Computed values

Mg2Cd3TeS4 in I-4m2 | r²SCAN+rVV10 | bulk modulus 57 GPa
ScRe₄Ge₂ in P4₂/mnm | r²SCAN | net moment 0.0 μB/atom
CuPt-ordered InGaP₂ in R3m | HSE06 | calculated least direct gap 1.54 eV | calculated band gap with spin-orbit coupling 1.50 eV; vs lab value: band gap = 1.85 eV (CuPt-ordered, 298 K, ordered alloy, smallest gap observed)
LiBi₄S₇ in C2/m | r²SCAN+rVV10 | net moment 0.0 μB/atom
Mg₃₂TeSe₂₅S₆ in P6̄m2 | r²SCAN | volume 20 Å³/atom
FrRu₂P₂ in I4/mmm | r²SCAN | energy of formation -0.7 eV/atom
Cs₂₀As₄PoS₁₅F₈ in Cm | HSEsol | net moment 0.0 μB/atom
InSbSe₂ in R3̄m | r²SCAN+rVV10 | shear modulus 24 GPa | Young's modulus 61 GPa
IrCu₃H in Imma | r²SCAN | volume 10 Å³/atom
Ba₄N₂I in R3̄m | r²SCAN+rVV10 | calculated band gap 0.0 eV
GdNiSn2 in Pnma | r²SCAN | energy of formation -0.6 eV/atom
Cu2SiTe2Se in Cmc21, (021) surface | r²SCAN+rVV10 (remark: may be polar) | surface energy 0.5 J/m2
KBa5SiAsO2 in Pmn21 | r²SCAN+rVV10 | net moment 0.0 μB/atom
Co₃Ni₂BeGe₃ in P6₃/mmc, (101̄3) facet | r²SCAN | surface energy 1.6 J/m2
Mg₂Zn₂₂S₂₃ in Pm | r²SCAN | density 3.96 g/cm³ | energy above competing phases 43 meV/atom | cohesive energy 3.18 eV/atom
PdZn₁₅P₃₂ in P1 | r²SCAN | net moment 0.0 μB/atom
BeAl₂C₂ in I4̄ | r²SCAN | energy of formation 0.0 eV/atom
Ti₂TaO₂N in P6̄m2 | r²SCAN | density 8.42 g/cm³ | energy above competing phases 71 meV/atom | cohesive energy 6.93 eV/atom | states at Fermi level 0.14 per eV per atom
Ga2O3 in R-3m, no spin | r²SCAN+rVV10 | density 5.82 g/cm³ | cohesive energy 4.90 eV/atom; vs lab value: Ga2O3 (C2/m): cohesive energy = 4.94 eV per atom (heats of formation); Ga2O3 (corundum, R-3c): density = 6.44 g/cm³ (calculated from unit cell)
Ca₃Ge₂ in R3̄ | r²SCAN | energy of formation -0.7 eV/atom
Ca2Pd6Si in R-3m, (10-14) surface | LDA | work function 4.5 eV
Sr₂Nb₂SiO₇ in Pmc2₁ | HSE06 | calculated band gap 1.8 eV
ZnAl₂As₂Te in Cmc2₁ | r²SCAN | energy of formation -0.6 eV/atom
Li₂SiB₁₂C in Ima2 | HSE06 | calculated band gap 2.9 eV